Compound & Case & Functional & Remark & Result \\
\hline
a-InZnO (In:Zn = 1:2) & In atom (with a share of the trapped electrons; neighbours O at 2.16, 2.21, 2.23 and 2.26 Å; nearest metal Zn at 2.63 Å; 2.59 Å from the defect) at interstitial H (charge -1; as a hydroxyl; nearest metals Zn at 2.4 Å, Zn at 2.4 Å, Zn at 2.4 Å, Zn at 2.4 Å and In at 2.5 Å) & LAK on r²SCAN geometries & such values missed their lab check, which had only other elements; a learned potential made the glass; it may ionize in a larger cell; metals trap two of the electrons, and in HSE06 such forms are almost never as stable as charge +1 & quadrupole coupling C_Q of ¹¹⁵In -345 MHz; field-gradient asymmetry η 0.47 \\
amorphous In-Ga-Zn oxide (In:Ga:Zn = 5:1:6) & In atom (neighbours O at 2.09, 2.11, 2.25 and 2.26 Å; H at 1.82 Å; nearest metal Zn at 2.86 Å; 1.82 Å from the defect) at an O vacancy with one H 2.4 Å away (charge -1; as H on metal; the missing O was bonded to 1 In and 2 Zn; the metals nearest to the vacant site are Zn at 1.5 Å, Zn at 1.6 Å, In at 2.4 Å, Zn at 2.8 Å and Zn at 2.9 Å) & HSE06 on r²SCAN geometries & such values missed their lab check, which had only other elements; a learned potential made the glass; it may ionize in a larger cell; metals trap two of the electrons, and in HSE06 such forms are almost never as stable as charge +1 & quadrupole coupling C_Q of ¹¹⁵In 304 MHz; field-gradient asymmetry η 0.69 \\
a-In–Ga–Zn–O with cation ratio In:Ga:Zn = 2:3:1 & In atom (with a share of the trapped electrons; neighbours O at 2.13, 2.13, 2.18 and 2.54 Å; nearest metal Ga at 2.62 Å; 1.84 Å from the defect) at an O vacancy holding one H (charge -1; as H on metal; the missing O was bonded to 1 In and 2 Ga; nearest metals Ga at 1.7 Å, In at 1.8 Å, Ga at 2.1 Å, Ga at 3.0 Å and Ga at 3.5 Å) & LAK on r²SCAN geometries & such values missed their lab check, which had only other elements; a learned potential made the glass; the structure isn't a minimum in HSE06; metals trap two of the electrons, and in HSE06 such forms are almost never as stable as charge +1; includes a lasting rearrangement of the glass & quadrupole coupling C_Q of ¹¹⁵In -374 MHz; field-gradient asymmetry η 0.33 \\
a-InZnO (In:Zn = 1:3) & In atom (bonded to 4 O; 3.95 Å from the defect) at interstitial H (charge -1; as H on metal; nearest metals Zn at 1.6 Å, Zn at 1.9 Å, In at 2.2 Å, Zn at 3.0 Å and Zn at 3.1 Å) & LAK on r²SCAN geometries & such values missed their lab check, which had only other elements; a learned potential made the glass; usually not the lowest form at this charge; the sign means little, as η is near 1 & quadrupole coupling C_Q of ¹¹⁵In 186 MHz \\
In2O3 with an amorphous structure & In atom (bonded to 5 O; 2.84 Å from the defect) at interstitial H (charge +1; as a hydroxyl; nearest metals In at 2.4 Å, In at 2.7 Å, In at 2.7 Å, In at 2.8 Å and In at 2.8 Å) & HSE06 on r²SCAN geometries & such values missed their lab check, which had only other elements; a learned potential made the glass & quadrupole coupling C_Q of ¹¹⁵In 195 MHz \\
amorphous In-Ga-Zn oxide (In:Ga:Zn = 3:1:2) & In atom (bonded to 6 O; 2.79 Å from the defect) at interstitial H (charge +1; as a hydroxyl; nearest metals Zn at 2.4 Å, In at 2.5 Å, Zn at 2.7 Å, In at 2.8 Å and Ga at 2.8 Å) & HSE06 on r²SCAN geometries & such values missed their lab check, which had only other elements; a learned potential made the glass & quadrupole coupling C_Q of ¹¹⁵In -224 MHz \\
a-InGaO (In:Ga = 2:1) & In atom (bonded to 6 O at 2.08 to 2.47 Å), non-defective cell, melt-quench realization 4 & HSE06 on r²SCAN geometries & such values missed their lab check, which had only other elements; a learned potential made the glass; the sign means little, as η is near 1 & quadrupole coupling C_Q of ¹¹⁵In 290 MHz \\
low-density amorphous InGaZnO4 (5.53 g/cm³) & In atom (bonded to 5 O; 3.88 Å from the defect) at an O vacancy with one H 4.3 Å away (charge +1; as H on metal; the missing O was bonded to 3 Ga and 1 Zn; the metals nearest to the vacant site are Ga at 2.1 Å, Zn at 2.2 Å, Ga at 2.4 Å, Ga at 2.5 Å and Ga at 3.1 Å) & r²SCAN & such values missed their lab check, which had only other elements; a learned potential made the glass; the structure isn't a minimum in HSE06 & quadrupole coupling C_Q of ¹¹⁵In 71 MHz; field-gradient asymmetry η 0.56 \\
a-In–Ga–Zn–O with cation ratio In:Ga:Zn = 1:2:1 & In atom (bonded to 5 O; to 6 O without the defect; 2.50 Å from the defect) at an O vacancy with two H 2.2 and 4.7 Å away (charge +2; as one H on metal and a hydroxyl; the missing O was bonded to 2 In, 1 Ga and 1 Zn; the metals nearest to the vacant site are Zn at 2.0 Å, Ga at 2.1 Å, In at 2.5 Å, In at 2.9 Å and Ga at 3.2 Å) & HSE06 on r²SCAN geometries & such values missed their lab check, which had only other elements; a learned potential made the glass & quadrupole coupling C_Q of ¹¹⁵In -451 MHz \\
a-In–Ga–Zn–O with cation ratio In:Ga:Zn = 3:1:1 & In atom (bonded to 6 O at 2.07 to 2.35 Å) (the lower in coupling of 2 such), non-defective cell, melt-quench realization 7 & HSE06 on r²SCAN geometries & such values missed their lab check, which had only other elements; a learned potential made the glass & quadrupole coupling C_Q of ¹¹⁵In -159 MHz \\
a-InGaO (In:Ga = 1:1) & In atom (bonded to 6 O; 3.98 Å from the defect) at an O vacancy holding two H (charge +2; as one H on metal and a hydroxyl; the missing O was bonded to 3 Ga; nearest metals Ga at 1.9 Å, Ga at 2.0 Å, Ga at 2.4 Å, In at 3.3 Å and Ga at 3.3 Å) & HSE06 on r²SCAN geometries & such values missed their lab check, which had only other elements; a learned potential made the glass & quadrupole coupling C_Q of ¹¹⁵In 122 MHz \\
amorphous In-Zn oxide (In:Zn = 5:1) & In atom (bonded to 6 O; 3.72 Å from the defect) at an O vacancy (charge +2; the missing O was bonded to 3 In; nearest metals In at 2.3 Å, In at 2.5 Å, In at 2.8 Å, In at 3.2 Å and In at 3.2 Å) & LAK on r²SCAN geometries & such values missed their lab check, which had only other elements; a learned potential made the glass & quadrupole coupling C_Q of ¹¹⁵In -153 MHz \\
a-InZnO (In:Zn = 2:1) & In atom (bonded to 5 O; 3.58 Å from the defect) at an O vacancy holding one H (charge +1; as H on metal; the missing O was bonded to 3 In; nearest metals In at 2.0 Å, In at 2.3 Å, In at 3.4 Å, In at 3.6 Å and In at 3.8 Å) & LAK on r²SCAN geometries & such values missed their lab check, which had only other elements; a learned potential made the glass & quadrupole coupling C_Q of ¹¹⁵In -162 MHz \\
a-InGaO (In:Ga = 3:1) & In atom (bonded to 6 O; 3.85 Å from the defect) at interstitial H (charge +1; as a hydroxyl; nearest metals In at 2.4 Å, In at 2.4 Å, In at 2.8 Å, In at 2.9 Å and In at 2.9 Å) & r²SCAN & such values missed their lab check, which had only other elements; a learned potential made the glass & quadrupole coupling C_Q of ¹¹⁵In -127 MHz; field-gradient asymmetry η 0.79 \\
a-In–Ga–Zn–O with cation ratio In:Ga:Zn = 10:1:1 & In atom (bonded to 4 O; to 5 O without the defect; 2.50 Å from the defect) at an O vacancy (charge +2; the missing O was bonded to 3 In; nearest metals In at 1.8 Å, In at 2.4 Å, In at 2.5 Å, In at 3.2 Å and In at 3.3 Å) & LAK on r²SCAN geometries & such values missed their lab check, which had only other elements; a learned potential made the glass & quadrupole coupling C_Q of ¹¹⁵In -310 MHz \\
a-In–Ga–Zn–O with cation ratio In:Ga:Zn = 1:4:1 & In atom (bonded to 6 O at 2.12 to 2.24 Å), non-defective cell, melt-quench realization 8 & HSE06 on r²SCAN geometries & such values missed their lab check, which had only other elements; a learned potential made the glass & quadrupole coupling C_Q of ¹¹⁵In -61 MHz \\
a-In–Ga–Zn–O with cation ratio In:Ga:Zn = 2:1:2 & In atom (bonded to 5 O; to 4 O without the defect; 2.72 Å from the defect) at interstitial H (charge +1; as a hydroxyl; nearest metals Zn at 2.5 Å, Ga at 2.5 Å, Zn at 2.5 Å, In at 2.7 Å and In at 2.7 Å) & HSE06 on r²SCAN geometries & such values missed their lab check, which had only other elements; a learned potential made the glass; includes a lasting rearrangement of the glass & quadrupole coupling C_Q of ¹¹⁵In 248 MHz \\
a-In–Ga–Zn–O with cation ratio In:Ga:Zn = 5:1:3 & In atom (bonded to 6 O; 3.60 Å from the defect) at interstitial H (charge -1; as a hydroxyl; nearest metals In at 2.5 Å, In at 2.6 Å, In at 2.6 Å, Ga at 2.7 Å and Zn at 3.0 Å) & r²SCAN & such values missed their lab check, which had only other elements; a learned potential made the glass; it may ionize in a larger cell; metals trap two of the electrons, and in HSE06 such forms are almost never as stable as charge +1 & quadrupole coupling C_Q of ¹¹⁵In -267 MHz; field-gradient asymmetry η 0.47 \\
amorphous In-Ga-Zn oxide (In:Ga:Zn = 1:3:6) & In atom (bonded to 4 O; to 5 O without the defect; 3.82 Å from the defect) at an O vacancy with one H 2.9 Å away (charge -1; as H on metal; the missing O was bonded to 1 Ga and 2 Zn; the metals nearest to the vacant site are Ga at 1.5 Å, Zn at 1.7 Å, Zn at 1.8 Å, Zn at 2.7 Å and Ga at 3.3 Å) & HSE06 on r²SCAN geometries & such values missed their lab check, which had only other elements; a learned potential made the glass; metals trap two of the electrons, and in HSE06 such forms are almost never as stable as charge +1 & quadrupole coupling C_Q of ¹¹⁵In -299 MHz \\
amorphous In-Ga-Zn oxide (In:Ga:Zn = 4:1:1) & In atom (bonded to 6 O; 2.80 Å from the defect) at interstitial H (charge +1; as a hydroxyl; nearest metals In at 2.7 Å, Zn at 2.7 Å, Zn at 2.8 Å, In at 2.8 Å and In at 2.9 Å) & HSE06 on r²SCAN geometries & such values missed their lab check, which had only other elements; a learned potential made the glass & quadrupole coupling C_Q of ¹¹⁵In 180 MHz \\
a-In–Ga–Zn–O with cation ratio In:Ga:Zn = 2:1:3 & In atom (bonded to 6 O; to 5 O without the defect; 2.94 Å from the defect) at interstitial H (charge -1; as a hydroxyl; nearest metals Zn at 2.5 Å, Ga at 2.7 Å, Zn at 2.7 Å, In at 2.9 Å and In at 2.9 Å) & HSE06 on r²SCAN geometries & such values missed their lab check, which had only other elements; a learned potential made the glass; it may ionize in a larger cell; metals trap two of the electrons, and in HSE06 such forms are almost never as stable as charge +1; includes a lasting rearrangement of the glass; the sign means little, as η is near 1 & quadrupole coupling C_Q of ¹¹⁵In -99 MHz \\
a-InGaO (In:Ga = 1:2) & In atom (bonded to 6 O at 2.06 to 2.38 Å), non-defective cell, melt-quench realization 6 & r²SCAN & such values missed their lab check, which had only other elements; a learned potential made the glass & quadrupole coupling C_Q of ¹¹⁵In -316 MHz; field-gradient asymmetry η 0.30 \\
a-In–Ga–Zn–O with cation ratio In:Ga:Zn = 3:2:1 & In atom (bonded to 5 O; 3.94 Å from the defect) at an O vacancy holding one H (charge -1; as H on metal; the missing O was bonded to 2 In, 1 Ga and 1 Zn; nearest metals Ga at 1.6 Å, In at 2.1 Å, In at 2.2 Å, Zn at 2.9 Å and Zn at 3.0 Å) & r²SCAN & such values missed their lab check, which had only other elements; a learned potential made the glass; it may ionize in a larger cell; metals trap two of the electrons, and in HSE06 such forms are almost never as stable as charge +1 & quadrupole coupling C_Q of ¹¹⁵In 198 MHz; field-gradient asymmetry η 0.57 \\
a-InZnO (In:Zn = 1:5) & In atom (bonded to 5 O; 3.60 Å from the defect) at an O vacancy holding one H (charge +1; as H on metal; the missing O was bonded to 4 Zn; nearest metals Zn at 1.9 Å, Zn at 2.0 Å, Zn at 2.1 Å, Zn at 2.1 Å and Zn at 3.5 Å) & r²SCAN & such values missed their lab check, which had only other elements; a learned potential made the glass & quadrupole coupling C_Q of ¹¹⁵In -154 MHz; field-gradient asymmetry η 0.28 \\
a-InZnO (In:Zn = 1:1) & In atom (bonded to 5 O; 2.20 Å from the defect) at an O vacancy (charge +2; the missing O was bonded to 2 In and 2 Zn; nearest metals In at 2.2 Å, Zn at 2.3 Å, Zn at 2.5 Å, In at 2.7 Å and Zn at 2.9 Å) & HSE06 on r²SCAN geometries & such values missed their lab check, which had only other elements; a learned potential made the glass; includes a lasting rearrangement of the glass; the sign means little, as η is near 1 & quadrupole coupling C_Q of ¹¹⁵In 314 MHz \\